crystal; space group; case; functional; remark; result
V8Ni(100) surface; No. 139; 17.4 Å film; HSE06; doubtful: the cells may be in different spin or electronic states, so their differences needn't come from the stated change; density of states within about 0.2 eV of the Fermi level 0.775 states/eV per atom
Ti4Ru2Ir; No. 2; -; HSE06; doubtful: it includes the strain energy of another functional's geometry; energy of mixing from Ti4Ir3 and Ti4Ru3 in the R-3 structure -49.50 meV/atom
Sc6OsTe2; P-62m; I substituting for Te, 1 in 6; r²SCAN; -; substitution energy 1.4 eV
LiMgCl2Br; P21/m; -; r²SCAN; -; volume 23 Å³/atom
ZrCoZn4; No. 51; -; MS-PBEl; -; density of states within about 0.4 eV of the Fermi level 0.480 states/eV per atom
MnFe2Ni2; R-3m; (0001) surface, 4.0 Å film; r2SCAN+rVV10; -; "density of states within about 0.2 eV of the Fermi level 0.858 states/eV per atom; spin polarisation near the Fermi level -65.85 %; largest spin moment on one atom 3.744 μB"
hafnium germanate; No. 125; -; GGA-PBEsol; -; "transverse speed of sound in a polycrystal 3.029 km/s; elastic Debye temperature 469.9 K"
FeAl6; No. 63; Sc substitutional on Al (site 2 of 3), 1 in 24; r²SCAN; -; "lattice constant a 7.425 Å; lattice constant b 6.495 Å; lattice constant c 8.660 Å; mean distance from the doped site to its 11 nearest neighbours 2.834 Å; change in volume per atom 1.683 %"
ordered Mg0.5Hg0.5S(110) surface; No. 26; 10.6 Å film; r2SCAN+rVV10; -; ionization potential 6.3 eV
CdAt2; No. 166; ultrathin sheet, 4 layers; LAK; -; hole mass (harmonic mean over directions) 0.579 m_e
Ga3S4; No. 141; neutral S-site vacancy, 28-atom cell; GGA-PBEsol; -; "mean outward shift of the defect site's first shell of neighbours -0.359 Å; largest shift of a host atom 1.194 Å"
Sc4TiAl3; P4/mmm; neutral Sc vacancy, 32-atom cell, from the pure elements; r²SCAN; doubtful: it includes the strain energy of another functional's geometry; formation energy 2.4 eV
KAlS2(001) surface; No. 15; 5.1 Å film; GGA-PBEsol; doubtful: the cells may differ in a second way, such as a distortion that only some of them made, so their differences needn't come from the stated change; surface energy 0.3 J/m2
CaPt2GaSi; No. 129; -; rev-vdW-DF2; doubtful: it includes the strain energy of another functional's geometry; formation energy -0.9 eV/atom
ordered Hg0.2Zn0.8Se0.4Te0.6(11-20) surface; No. 160; 8.5 Å film; r2SCAN+SOC; doubtful: it includes the strain energy of another functional's geometry; surface energy 0.2 J/m2
K2NaRhF6(110) surface; No. 225; 11.8 Å film; r2SCAN+SOC; -; ionization potential 5.3 eV
chalcopyrite CuAlS2; I-42d; Te substituting for Al, 1 in 8; r²SCAN; -; "lattice constant a 5.321 Å; lattice constant c 10.66 Å; mean distance from the doped site to its 4 nearest neighbours 2.689 Å; change in volume per atom 3.013 %"
Li2Al2Se3S; C2; -; PBEsol0; doubtful: it includes the strain energy of another functional's geometry; energy of mixing from LiAlS2 and LiAlSe2 in the I-42d structure 3.019 meV/atom
La2Pd3RuGe4; P-4m2; -; optB88-vdW; -; density of states within about 0.4 eV of the Fermi level 0.502 states/eV per atom
InSn2Te4; No. 122; -; HSE06; doubtful: it includes the strain energy of another functional's geometry; formation energy -0.2 eV/atom
ordered Ba0.5Sr0.5AgSb; No. 164; As substitutional on Sb, 1 in 8; r²SCAN; -; "computed widest gap near the Fermi level 0.229 eV; computed gap between filled and empty levels 0.229 eV"
NaCN4H3O; No. 51; ultrathin sheet, 2 layers; MS1; doubtful; hole mass (harmonic mean over directions) 2.252 m_e
PbMn2I6; No. 12; ultrathin sheet, 1 layer; r2SCAN+rVV10; -; electron affinity 3.7 eV
RhNi4Cu4(001) surface; No. 139; 7.0 Å film; HSE06; doubtful; work function 4.2 eV
Ba3Y4O9; No. 146; La substitutional on Ba (site 3 of 3), 16.7% La; HLE17; -; "net spin moment of the cell 1.029 μB; largest spin moment on one atom 0.217 μB"
Au2AgZn(110) surface; No. 123; 10.4 Å film; LDA (VWN); doubtful: it includes the strain energy of another functional's geometry; surface energy 1.2 J/m2
Na4AgCl5; No. 166; -; BLYP; -; computed band gap 3.3 eV
HfSnS3Te; No. 156; P substitutional on S (site 1 of 3), 1 in 12; r2SCAN+D3(BJ); -; density of states within about 0.4 eV of the Fermi level 0.255 states/eV per atom
gamma′-Cu3Al; -; Au substitutional on Cu (site 2 of 2), 1 in 24; HSE06; -; density of states within about 0.4 eV of the Fermi level 0.255 states/eV per atom
Nb2VCr21; C2/m; -; HSE06; doubtful: the reference from which the result counts may be unsound; formation energy 0.9 eV/atom
Ca2MgS3; Immm; -; DSH; -; "onset of strong absorption (10 per μm) 5.393 eV; reflectance at 589 nm 13.34 %; refractive index at 589 nm 2.151; extinction coefficient at 589 nm 0.000; refractive index at 193 nm 2.832; extinction coefficient at 193 nm 1.257"
Au4In4Bi3Sb; No. 8; neutral In antisite on the Au site (next to 5 In and 3 Sb), 36-atom cell; HSE06; -; density of states within about 0.4 eV of the Fermi level 0.347 states/eV per atom